Calculated properties

r²SCAN on r²SCAN+rVV10 geometries predicts that a C atom (in C7H12HfNO; bonded to 3 H and N; one of 2 alike) of the adsorbed product of the step O-Hf(C5H5)(NMe2)2* + H2O → O-Hf(C5H5)(NMe2)(OH)* + HNMe2 (earlier: HfCp(NMe2)3 binds at O-H and loses NMe2 as HNMe2) on hydroxyl-covered monoclinic ZrO2(001) with a bridging OH density of 7.5 × 10¹⁴ cm⁻² (coverage = 0.93/nm2) (remark: the product may have lower forms) has a ground-state QTAIM charge of C of 0.36 e, a final-state partial charge on C from Bader analysis, including the charge of the core hole of -0.77 e and a screening electrons gained by the adsorbate with the core hole (Bader count, which overstates charge transfer) of 0.14.
r²SCAN on r²SCAN+rVV10 geometries gives a Si atom (in C6H18SbSi2Sn; bonded to 3 C and Sb; one of 2 alike) of the adsorbed product of the step O-SnCl* + Sb(SiMe3)3 → O-Sn(Sb(SiMe3)2)* + SiMe3Cl (earlier: SnCl2 binds at O-H and loses Cl as HCl) on α-cristobalite SiO2(101) surface with 4.9 single silanol groups per nm² (coverage = 0.61/nm2) (remark: the product may have lower forms; less sure, as electrons probably drifted into a level that the hole pulls down) a final-state partial charge on Si from Bader analysis, including the charge of the core hole of 1.25 e and a screening electrons gained by the adsorbate with the core hole (Bader count, which overstates charge transfer) of 0.11.
HSE06 on r²SCAN geometries gives an In atom (bonded to 4 O; 3.84 Å from the defect) at interstitial H (charge -1; as H on metal; nearest metals In at 1.8 Å, In at 2.2 Å, Ga at 3.0 Å, Zn at 3.6 Å and In at 3.7 Å) in amorphous phase of In-Ga-Zn-O with 3:2:1 cation stoichiometry (remark: such values missed their lab check, which had only other elements; a learned potential made the glass; usually not the lowest form at this charge; includes a lasting rearrangement of the glass) a ¹¹⁵In nuclear quadrupole coupling constant (C_Q) of -186 MHz.
r²SCAN+rVV10 gives the etch step HBr(g) → Br (on 2 Zn) + H (on 1 O), with the surface's O-Zn formed, and F-Zn and O-Zn parted (HBr splitting its H-Br bond, starting over Zn and O) on fluorinated wurtzite ZnO(10-10) with 11.9 F per nm² (1.34 nm² slab model) (remark: the surface is metastable, as it has a lower form; charges from the smooth valence density) a total Bader charge of the gas-derived atoms in the adsorbed product state of 0.12 e.
optB86b-vdW on r²SCAN geometries gives dissolved Na in Pd2Si (P-62m) (rich limits set by the pure elements or spontaneous vacancies, ignoring other compounds) (remark: the same calculation in r2SCAN missed its lab check) an activation energy for Pd-vacancy-mediated diffusion at equilibrium under Pd-rich conditions, referenced to the most stable site of 3.78 eV and an equilibrium Ea for Pd-vacancy-assisted diffusion from the ground-state site, Si-rich of 1.75 eV.
LAK on r²SCAN geometries predicts that an In atom (bonded to 6 O; to 5 O without the defect; 2.83 Å from the defect) at interstitial H (charge -1; as a hydroxyl; nearest metals Ga at 2.5 Å, Ga at 2.6 Å, In at 2.6 Å, Ga at 2.8 Å and In at 2.8 Å) in indium gallium oxide (amorphous, 1 In per 2 Ga) (remark: such values missed their lab check, which had only other elements; a learned potential made the glass; metals trap two of the electrons, and in HSE06 such forms are almost never as stable as charge +1; includes a lasting rearrangement of the glass) has a ¹¹⁵In nuclear quadrupole coupling constant (C_Q) of 294 MHz.
optB88-vdW on rev-vdW-DF2 geometries gives an ordered monolayer of the carboxylic acid C12H22O2 (R-COOH → RCOO* + ½ H2, R = undec-10-enyl) on clean iridium (111) surface (remark: not checked against measurements; a thicker slab probably binds a little more strongly; a small difference, which magnifies errors) a ΔE per added molecule (3.93 → 4.49 molecules/nm², ΔE < 0 favorable) of -2.3 eV and a ΔE per added molecule (4.49 → 5.24 molecules/nm², ΔE < 0 favorable) of -1.7 eV.
PBEsol on HSE06 geometries gives a nearest-neighbor Y_Hf–Ta_Hf pair in ferroelectric orthorhombic hafnium oxide (charge -1, spin 1/2, about C1 symmetry, nucleus: Hf with 7 O at 2.04 to 2.24 Å, 3.47 Å from the atom with the most spin) (remark: the electron may be partly the host's own) an atomic spin population (Voronoi partitioning) of 0.009 electrons.
r²SCAN gives an O atom (bonded to 3 In and 1 Ga; 2.47 Å from the defect) at interstitial H (charge -1; as H on metal; nearest metals In at 1.8 Å, In at 2.0 Å, In at 2.1 Å, Ga at 3.2 Å and In at 3.5 Å) in indium gallium oxide (amorphous, 2 In per 1 Ga) (remark: such values missed their lab check; a learned potential made the glass; usually not the lowest form at this charge) a nuclear quadrupole coupling constant C_Q of ¹⁷O of -1.58 MHz and an electric field gradient asymmetry parameter of 0.88.
r²SCAN + T-matrix gives the Li_Mg defect in cubic magnesium oxide (MgO) (Fm-3m) (net charge -1 e) (remark: not checked against measurements; the defect's scattering is probably a little low; a charged defect's resonance can depend on the cell's size) a lowest resonant phonon-scattering frequency, sharp or broad, from the scattering phase shifts of 13 THz.
HSE06 predicts that the Au_Al defect in wurtzite aluminum nitride (P63mc) (spin magnetic moments of 3 and 2 μB in charge states +1 and 0, respectively) (remark: such values missed their lab check) has an emission linewidth at 0 K for electron capture by the +1 charge state of 0.40 eV and a spectral width of the emission at T = 0 K (h⁺ capture, initial q = 0) of 0.41 eV.
LC-ωPBE-D3(BJ)/SMD//B3LYP-D4 gives hydrolytic Si–O scission by H3O⁺(aq) in SiF3-OPO(OH)2 (PSG cluster model) (associative pathway, 3 additional explicit waters, etchant concentration 1 mol/L) (remark: this method missed its lab check; probably too high, as the hydronium must stay beside the bond) a ΔG of the first intermediate (adduct) vs. separated reactants at 25 °C of 2.9 kJ mol⁻¹.
rev-vdW-DF2 predicts that the reaction Ru(PhEt)(chd)(g) + O3(g) → Ru(s) + PhEt(g) + C6H6(g) + O2(g) + H2O(g) (PhEt: ethylbenzene, chd: 1,3-cyclohexadiene) (remark: this method missed its lab check, putting depositions too far uphill) has a ΔEel for the reaction of -4.72 eV, a reaction free energy at 200 °C with each gas at 1 bar of -6.32 eV, a reaction free energy at 300 °C with each gas at 1 bar of -6.64 eV and a reaction free energy at 400 °C with each gas at 1 bar of -6.96 eV.
r²SCAN + T-matrix and Boltzmann transport predicts that Cu on Ga's site in zinc-blende GaSb (F-43m) (charge -2, no free-carrier scattering, 1e20 defects/cm³) (remark: this method missed its lab check on dopants that give free carriers; the defect's scattering is probably a little low) has a drop in κ_lat at T = 300 K of 17 % and a thermal resistivity increment ΔW (300 K) of 5.6 m K/kW.
RPBE on rescaled r²SCAN geometries predicts that a free-standing [110] nanowire (d = 0.48 nm) of tetragonal ditungsten nitride (W2N) (I41/amd) (wire stoichiometry W6N3, 9 atoms in the 1D unit cell) (remark: partly reconstructed from the ideal cut; functionals differ widely on its moments) has a highest atom-resolved magnetic moment of 0.07 Bohr magnetons, an algebraically smallest magnetic moment on any atom (largest moment defined as positive) of -0.02 Bohr magnetons and a Σμ_i over all atoms in the 9-atom cell of 0.09 Bohr magnetons.
LAK ΔSCF on r²SCAN geometries gives an O atom (bonded to 3 Al at 1.75 to 1.80 Å; 2.6 Å from the defect's centre; 4.3 Å into the amorphous Al2O3 from the electrode's outer plane) at interstitial F (2.0 Å into the amorphous Al2O3 from the electrode's outer plane) in a stack of amorphous Al2O3 between TaN(001) electrodes with 4.8 more O per nm² (remark: atoms' shifts narrowly missed their lab check; one small model of the interface; the stack has a lower, rebuilt form) a change in the same atom's O 1s binding energy on introducing the defect of 0.35 eV.
HSE06 predicts that a nearest-neighbor Zn_Ga–Ga_As pair in zincblende gallium arsenide (F-43m) (charge-state-specific ground-state geometry) (remark: the spin is unsure) has a lowest principal value of the force dipole tensor at defect charge q = +1, Fermi level at the top of the valence band (positive when it dilates the crystal) of 1.7 eV, an intermediate principal component of the defect elastic dipole in charge state +1, Fermi energy at the valence-band maximum, positive for a defect that expands the host of 6.5 eV and a largest elastic dipole eigenvalue at charge +1, Fermi energy at the valence-band maximum (positive if the lattice expands) of 6.5 eV.
rev-vdW-DF2 predicts that Si_Se point defect in suspended monolayer 1T-ZrSe2 (remark: a further charge may be stable) has a most stable charge state for EF at midgap of 1 e.
DD-r²SCAN gives a nearest-neighbor Ga_Ge–Al_Ge pair in rutile germanium dioxide (P42/mnm) (charge-state-specific ground-state geometry) (remark: the supercell may bias an open shell's anisotropy; not checked against measurements) a slope of the defect formation energy versus biaxial strain in the (001) plane (tensile positive) for charge state 0 of -85 meV/% and a formation energy change per unit tensile strain under [100] uniaxial stress, defect charge 0 of -22 meV/%.
r²SCAN+rVV10 gives WCl5 adsorbed on bare Pd(111) (coverage 0.95 per nm², intact) a net atoms-in-molecules (Bader) charge on the adsorbate of -0.48 e, an adsorbate-induced work-function shift, Δφ of 0.47 eV and a magnitude of the net Hirshfeld spin moment on the adsorbate of 0.97 Bohr magnetons.
RPBE on r²SCAN geometries gives Ga_Ru in a-Ru37Ta37N26 (arithmetic mean over sites) (remark: not checked against measurements; a learned potential made the glass; some hops end in hardly any well; some hops differ from the host atom's; only 1 site gave a value; sites were chosen for an easy hop of the host's atom) a vacancy-assisted diffusion activation energy measured from the Ru self-diffusion value (difference of migration barriers, less the binding to the vacancy) of -0.83 eV.
r²SCAN gives a free-standing [100] nanowire (d = 0.61 nm) of cubic tantalum nitride (TaN) (Fm-3m) (12-atom Ta6N6 repeat unit, axial transport at 300 K) (remark: not checked against measurements; partly reconstructed from the ideal cut) a ballistic quantum conductance at ΔEF = -0.2 eV of 5.79 G₀, a ballistic quantum conductance at ΔEF = -0.1 eV of 5.06 G₀, a ballistic quantum conductance at ΔEF = +0.1 eV of 5.15 G₀ and a ballistic quantum conductance at ΔEF = +0.2 eV of 5.07 G₀.
r²SCAN+rVV10 on rescaled PBEsol geometries gives a (597) slab of nickel disilicide (NiSi2) (bulk-terminated fluorite, (111)-vicinal surface with full Si-Ni-Si triple-layer terraces, most stable edge termination (PBEsol, μ midway between its limits), lowest-CN atom Si with CN = 5, stoichiometric step) (remark: not checked against measurements) a surface energy σ of 1.51 J/m².
HSE06 on r²SCAN geometries gives cubic BN (F-43m) doped with O on 6.25% of the N sites (5.3×10²¹ cm⁻³) (non-SOC calculation, ordered array of neutral impurities, host at its undoped r2SCAN lattice constants) (remark: this method missed its lab check) a rigid-band electron optical effective mass of the undoped host at equal carrier density of 0.468 m_0 and an unscreened ħω_p (undoped host, rigid bands, same electron concentration) of 3.96 eV.